crystal; system; method; remark; result
methylated a-SiO2 slab modeling SiOCH, bearing 2.8 Si-CH3 groups and 1.4 OH groups per nm²; "reaction O-H* + Ru(acac)3 → O-Ru(acac)2* + Hacac (Ru(acac)3 = tris(acetylacetonato)ruthenium) at a full inhibitor layer of bis(dimethylamino)dimethylsilane (bound by SiMe2(NMe2)2 + H* → SiC4H12N* + C2H7N; 0.7 per nm²), 1.45 nm² slab cell, gas phase at 10 Pa"; transition-state theory on HSE06-D3(BJ)//r2SCAN+rVV10; "not checked against measurements; one patch of a glass that a learned potential made; the slab may have a lower form; with estimated vibrations"; "log10 of the reverse rate constant in s⁻¹ (250 °C) 7.9; log10 of the reaction probability per collision (250 °C) -24.4"
a free-standing (111) film of 10 cation layers cut from polar orthorhombic (Pca21) ZrO2; polar axis c, with 4 H2O taken up on each face and 1 × (H⁺ taken off on the positive face and H⁺ added on the negative face) per 46 Å² cell; r2SCAN+rVV10; not checked against measurements; "mean bond length in cation layer 7 (counted from the polarization's positive face) 2.148 Å; mean bond length in cation layer 8 (counted from the polarization's positive face) 2.148 Å; mean bond length in cation layer 9 (counted from the polarization's positive face) 2.147 Å; mean bond length in cation layer 10 (counted from the polarization's positive face) 2.148 Å"
the gas-phase reaction LaPhCl2 → LaCl2 + Ph; -; PBE0-D3(BJ); -; "La-C distance to the leaving ligand in the reactant 2.398 Å; total Wiberg-Mayer bond order to the leaving ligand 0.82; relaxed force constant of the bond that breaks 157 N/m; Bader charge on the leaving ligand in the reactant -0.58 e; electronic dissociation energy to unrelaxed fragments 347 kJ/mol"
nitrogen at the coincidence-lattice interface between the (111) face of Ir and the (001) face of TiN; preferred site, area per solute 1.02 nm², surface cell ratio 16:11, relative rotation 4.3°, residual TiN strain 3.6% / 0.3%; DFT (r2SCAN); an idealized interface, with no sites tried inside the TiN; "shortest N-Ti distance from the solute 1.93 Å; shortest N-Ir distance from the solute 1.93 Å; shortest N-N distance from the solute 2.35 Å; Bader charge of the N solute -1.07 e; Voronoi volume of the N solute 9.2 Å³"